Calculated properties

compound & symmetry & theory & calculated smallest valence-to-conduction band separation at the same k-point [eV] & calculated Eg^SOC [eV] & experimental value \\
\hline
tetragonal BaO (barium monoxide) & P4/nmm & HSE06 & 4.90 & 4.82 & BaO (NaCl type, Fm-3m): smallest direct gap = 3.98 eV (single crystal, 2 K, direct gap at X point); BaO (cubic, Fm-3m): band gap = 3.8 eV (300 K) \\